Computed values

[GGA-PBE] Cs3VS4 (space group I-43m): calculated least direct gap = 1.81 eV
[HSE] rhombohedral NaTbO2 (space group No. 166) (remark: 4f levels left out): calculated least direct gap = 5.96 eV
[HSE] Na2ZnH4 (space group Fddd): calculated least direct gap = 5.01 eV
[HSE] rhombohedral ZnNi2TeO6 (space group No. 146): calculated least direct gap = 3.16 eV